DFT results

## TiMgAc2O6 in P21/m
r²SCAN results
crystallographic density Dx: 8.10 g cm⁻³
formation energy with respect to competing phases: 23 meV atom⁻¹
cohesive energy Ec: 6.59 eV atom⁻¹

## UBa2O5 in C2/c, temperature: 300
Boltzmann equation in PET-OMat, on a structure that the potential relaxed and DFT didn't results
average lattice thermal conductivity at 300 K from the Boltzmann transport equation with a machine-learned potential: 2.77 W/m·K
κL along the highest-κL direction (BTE, MLIP, 300 K): 3.19 W/m·K
lowest directional lattice thermal conductivity at 300 K from the Boltzmann transport equation with a machine-learning interatomic potential: 2.49 W/m·K
κL,max/κL,min at 300 K (MLIP, BTE): 1.28
isotopically pure mean κL at 300 K (MLIP, BTE): 2.77 W/m·K
average phonon broadening relative to mode frequency at 300 K from the BTE with a machine-learning force field: 3.7 %

## PtIr4NiHf2 in P4/mmm, element: Ni
r²SCAN results
mean Ni 2p3/2 core-level shift due to screening: -0.41 eV

## NaBi in P4/mmm
PBEsol, harmonic results
lowest zone-centre optic phonon wavenumber calculated with PBEsol (negative when imaginary): 104 1/cm
PBEsol maximum zone-center phonon frequency without the nonanalytic term: 162 1/cm
minimum phonon wavenumber over wave vectors that double the unit cell (DFT-PBEsol, negative when imaginary): 32 1/cm
GGA-PBEsol frequency of the leading phonon instability (negative, 0 if absent): 0 1/cm
maximum lattice vibrational frequency at the PBEsol level: 171 1/cm
⟨ωph⟩ from PBEsol: 94 1/cm

## LuCl3 in P63/mmc
HSE06+D3 results
magnetic moment: 0.00 μB/atom

## SnSrAg2S4 in I222
r²SCAN results
crystallographic density Dx: 4.75 g cm⁻³
formation energy with respect to competing phases: -8 meV atom⁻¹
cohesive energy Ec: 3.70 eV atom⁻¹

## Pt3PdRhBa in P-6m2
r²SCAN results
fraction of incident solar radiation absorbed by a flat surface: 33 %
−ε1/ε2 at 633 nm: 0.39
reflectance at 633 nm: 63 %
T_vis (daylight, 10 nm thick film): 21 %
difference in %R between polarizations (λ = 633 nm): 8 points
average interband ε2 from 800 to 2500 nm: 50.5

## IrLi2 in P6/mmm
linear response in PBEsol results
electron-phonon coupling parameter λel-ph: 0.30